With HISS+SOC, we obtain for AuBa2 in P-3m1 a density of electronic states g(E) within roughly 0.2 eV on either side of the Fermi level of 0.741 states/eV per atom and a mean Fermi speed of 4.494 10⁵ m/s.
With HISS+SOC, we obtain for AuPtCa2P2 in P-6m2 a density of electronic states g(E) within roughly 0.2 eV on either side of the Fermi level of 0.158 states/eV per atom.
With PBEsol+SOC, we obtain for Bi2ScLi3 in P-3m1 a density of electronic states g(E) within roughly 0.2 eV on either side of the Fermi level of 0.223 states/eV per atom.
Calculations on IrMn5 in C2/m with vdW-DF-cx (remark: not the ground state) yield a density of electronic states g(E) within roughly 0.2 eV on either side of the Fermi level of 1.360 states/eV per atom, a near-EF spin polarization of 7.05 % and a largest on-site spin moment of 0.831 μB.
Calculations on Mg2Pb3 in R-3m (+3.6% shear strain between [0001] and [11-20]) with HSE06 (remark: doubtful) yield a density of electronic states g(E) within roughly 0.2 eV on either side of the Fermi level of 0.405 states/eV per atom.
Calculations on CuTaHf2 in P4/mmm with GGA-PBEsol yield a density of electronic states g(E) within roughly 0.2 eV on either side of the Fermi level of 1.009 states/eV per atom, a mean Fermi speed of 3.239 10⁵ m/s, a ħω_p (directional average) of 4.561 eV, a free-carrier plasma energy in the ab plane of 5.054 eV, a Drude plasma energy ħω_p along the c axis of 3.367 eV and a ⟨ρλ⟩ (orientational average) of 10.12 10⁻¹⁶ Ω m².
Calculations on WMoGe2Si2 in C2/m with HISS yield a density of electronic states g(E) within roughly 0.2 eV on either side of the Fermi level of 0.056 states/eV per atom.
Calculations on AlRu3Ti4 in P4/mmm with HISS yield a density of electronic states g(E) within roughly 0.2 eV on either side of the Fermi level of 0.357 states/eV per atom.
With sX-LDA, we obtain for Zn2ZrMg in P4/mmm a density of electronic states g(E) within roughly 0.2 eV on either side of the Fermi level of 0.427 states/eV per atom and a mean Fermi speed of 6.624 10⁵ m/s.
With GGA-PBEsol, we obtain for RuCo2Ag in P3m1 (at 3 GPa) a density of electronic states g(E) within roughly 0.2 eV on either side of the Fermi level of 0.899 states/eV per atom, a mean Fermi speed of 3.272 10⁵ m/s, a near-EF spin polarization of -4.45 % and a largest on-site spin moment of 1.713 μB.
With r²SCAN, we obtain for Ga2Fe2YC in P4/mmm a density of electronic states g(E) within roughly 0.2 eV on either side of the Fermi level of 0.496 states/eV per atom.
Calculations on Pd3Sc2Mg in P4/mmm with TPSS (remark: doubtful) yield a density of electronic states g(E) within roughly 0.2 eV on either side of the Fermi level of 0.492 states/eV per atom.